Calculated properties

formula	system	method	remark	result
pristine TiN (100) facet	Cl atom (bonded to In, and to Ti of the surface; one of 3 alike) of intact adsorbed InCl3, coverage 0.86 per nm²	PBEsol ΔSCF on r²SCAN+rVV10 geometries	its lab check passed, but had no case like this; partly dissociated, with a bond stretched by over 18%	Cl 2p3/2 BE (vs. EF, one-point calibration to experiment) 198.43 eV
otherwise bare InP(001)(2×4) mixed-dimer surface	reaction C(CH3)3* → H* + CH2C(CH3)2(g) (β-hydride elimination; the group's β H atom goes to a surface P atom that is bonded to its site) at the two atoms of one dimer (In-C(CH3)3 and bare P), 2.77 nm² cell	r²SCAN+rVV10	not checked against measurements	activation energy barrier (Ea) 1.16 eV; backward barrier from the adsorbed products 1.31 eV
dangling-bond C adatom (over second-layer C, Si3 backbonds) near SiO2/4H-SiC on the polar faces	0.5 Å into the amorphous SiO2 from interface 1, the Si face, (0001), of 4H-SiC against SiO2, total charge 0, reaction: among the atoms of C• + H2O, a step that breaks Si-C and O-H and forms C-H	r²SCAN	one path at one site in one model; the start is hardly a minimum; not checked against measurements	EIS − E(DB⁰) − E(H2O, gas) -0.05 eV
Al(Me-amd)I2 adsorbed on Al-terminated Ni2Al3(10-11)	Me-amd: N,N'-dimethylacetamidinate	rev-vdW-DF2	an adsorbate has partly split; some starts fell apart, so it may be short-lived	r(Al–C) within the adsorbate 2.54 angstrom; C–C bond length in the adsorbate 1.52 angstrom; longest intra-adsorbate Al-I bond length 3.06 angstrom
one P atom on free-standing monolayer h-BN with a single B vacancy whose 3 rim atoms are replaced by O	-	r²SCAN+rVV10	barely checked against measurements	binding energy at the most stable site (relative to the free atom, positive if bound) 0.15 eV; relative stability vs an adatom on the pristine sheet at the deepest site (negative = more stable) -0.02 eV
F_N defect near the interface of Si3N4 with the polar faces of GaN	1.2 Å into the GaN from interface 1, the Ga face, (0001), of GaN against Si3N4	TASK	one site in one model; shallow levels aren't counted	charge state with minimum formation energy at the GaN VBM 2 e; stable charge state at the CBM of GaN 0.00 e
solid Fe(C11H11ClSi) (C11H11ClSi has SMILES C[Si](Cl)(c1ccc[cH-]1)c1ccc[cH-]1)	molecular crystal, space group Cc, 2 formula units per primitive cell	r²SCAN+rVV10//rev-vdW-DF2	the same calculation in rev-vdW-DF2 missed its lab check on differences between like compounds; melting and decomposition are ignored	log10 VP (Pa, 25 °C) -1.8; log10 VP (Pa, 50 °C) -0.5; log10 VP (Pa, 100 °C) 1.6; log10 VP (Pa, 150 °C) 3.1; sublimation temperature at 1 Torr vapor pressure 390 K
aqueous reaction of water with the SiCN model cluster SiF3-NHCH3 that breaks the Si–N bond	3 further explicit waters, in pure water, associative path	ωB97M-V/C-PCM//B3LYP-D4	this method missed its lab check; in ωB97M-V/SMD it lies below a neighboring minimum, so is no barrier from that side	first transition-state free energy referenced to the reactants at infinite separation (silicon–oxygen bond formation, 25 °C) 29.5 kJ/mol; relative free energy of TS3 (2 H transfers, 25 °C, isolated reactants = 0) 25.0 kJ/mol
a 4-atom Ta cluster on bare GaN(10-10)	lowest form found, unreacted with the surface	rev-vdW-DF2	the same calculation in r2SCAN+rVV10 missed its lab check; the intact adatom is only metastable; rests on an intact structure that is metastable against reacting with the surface; the flat form isn't level	energy per atom to break the cluster up completely into isolated adatoms on the surface 0.26 eV; energy to remove one atom from the cluster as an isolated adatom 1.09 eV
α-cristobalite SiO2(101) with 4.9 single silanols per nm²	band of the torsion of OH bonded to Mo (mixed with the motion of the slab's own bonds; one mode per cell) at the reacting site after the step O-MoCl4* + H2O → O-MoCl3(OH)* + HCl (earlier: MoCl5 binds at O-H and loses Cl as HCl), 1.6 nm² cell	r²SCAN+rVV10	not checked against measurements; the product may have lower forms; less sure, as it couples to atoms that were held	integrated IR absorption intensity per cell, polarised along the surface normal 61 km/mol
Si3N4 on the polar faces of Al0.25Ga0.75N	N atom (bonded to 2 Al at 1.83 to 2.02 Å and 2 Ga at 1.90 Å; 4.6 Å from the defect's centre; 1.3 Å into the Al0.25Ga0.75N from the interface at the N face (000-1) of Al0.25Ga0.75N) at an N vacancy (charge 0; spin moment 1 μB; 5.8 Å into the Al0.25Ga0.75N from the interface at the N face (000-1) of Al0.25Ga0.75N) in a stack	PBEsol ΔSCF on HSE06 geometries	atoms' shifts narrowly missed their lab check; one small model of the interface	initial-state (IS) core-level shift ΔEIS of N 1s, with the mean binding energy inside the defect-free Al0.25Ga0.75N taken as zero -0.48 eV; N 1s core-level shift due to final-state screening, measured from the interior average of the Al0.25Ga0.75N with the defect absent 0.19 eV
the product complex of the gas-phase silylation Ga(CH3)3 + Si2Cl6 → Ga(SiCl3)(CH3)2 + SiCl3CH3	singlet	ωB97M-V//ωB97X-D3(BJ)	not checked against measurements	ΔH(298 K) relative to separated reactants -93.1 kJ/mol